Calculated properties

Formula; Space group; Method; Calculated smallest valence-to-conduction band gap at the same k-point [eV]
Mg2 N2 Zn1; I4/mmm, no. 139; LAK; 1.044